RuBiO3 (space group R3c, No. 161) | PET-OMat-S (machine-learned potential) | lowest optical phonon frequency at Γ (imaginary shown as negative): 80.70 cm-1
CuAl4 (space group Ccce), on the lattice of PtAl4 | DFT-PBE (remark: doubtful: the k-mesh, or the interpolation on it, may be too coarse) | density of states N(E) averaged over approximately EF ± 0.2 eV: 0.312 states/eV per atom
Si2GeO6 (space group C222, No. 21), +2% (001) biaxial strain, out-of-plane dimension fixed | DFT (LDA) | average in-plane normal stress (+ tensile, − compressive): 4.826 GPa
CdZn3Se4 (space group P-43m) | SevenNet-0 (machine-learned potential) | GH: 18.49 GPa | polycrystalline Young's modulus (Hill): 49.80 GPa | c11: 68.32 GPa | c12: 46.84 GPa | c44: 26.61 GPa
W2TeO9 (space group Cmmm), at 5 GPa | DFT-PBE (remark: doubtful) | hole effective mass (harmonic mean over directions): 1.671 m_e
RuZr3Ni2Si3 (space group P3m1) | DFT (LDA) (remark: doubtful) | density of states N(E) averaged over approximately EF ± 0.2 eV: 0.255 states/eV per atom
Cd2MgO3 (space group P3m1, No. 156) | DFT-PBE | D_calc: 5.385 g/cc | average nearest-neighbor distance: 2.102 angstrom | a: 3.481 angstrom | c-axis length: 8.732 angstrom | mean bond length between the Cd site and its 4 nearest neighbours: 2.202 angstrom
ordered In0.5Ga0.5N (space group P3m1, No. 156), under biaxial strain of +1% in the (10-10) plane | DFT-PBEsol | strain energy per atom: 2.188 meV per atom | average in-plane normal stress (+ tensile, − compressive): 2.854 GPa
V2NbTiN4 (space group P3m1, No. 156), under biaxial strain of -4.5% in the (0001) plane | PET-OMat-S (machine-learned potential) | strain energy per atom: 77.24 meV per atom | average in-plane normal stress (+ tensile, − compressive): -4.938 GPa
lead zirconium oxide (space group Amm2, No. 38) | DFT-PBEsol | calculated direct band gap: 2.843 eV
TaNbC2 (space group P-6m2), +2.4% biaxial strain in the (11-20) plane, other dimensions held | DFT-PBEsol | density of states N(E) averaged over approximately EF ± 0.2 eV: 0.890 states/eV per atom | average Fermi velocity: 3.181 10⁵ m/s
ordered W0.5Mo0.5Se2 (space group P-6m2, No. 187) | DFT-PBE | hole effective mass (harmonic mean over directions): 0.879 m_e
ordered Sn0.5Si4.5C (space group Cm, No. 8), uniaxial strain ∥ [010]: -3%, transverse dimensions constant | DFT (LDA) | density of states N(E) averaged over approximately EF ± 0.4 eV: 0.156 states/eV per atom | uniaxial stress (+ tensile, − compressive): -4.910 GPa
CsCl-type thallous bromide (space group Pm-3m, No. 221) | DFT-PBEsol | hole effective mass (harmonic mean over directions): 0.307 m_e [measured: hole mass = 0.7 m_e (cubic, polaron)]
Mo4Zr8CN3 (space group P-3m1, No. 164) | DFT-r2SCAN | volume: 16.1 Å³/atom
cassiterite (stannic oxide), under biaxial strain of -0.75% in the (110) plane | DFT-r2SCAN | hole effective mass (harmonic mean over directions): 1.412 m_e | strain energy per atom: 2.674 meV per atom | average in-plane normal stress (+ tensile, − compressive): -4.281 GPa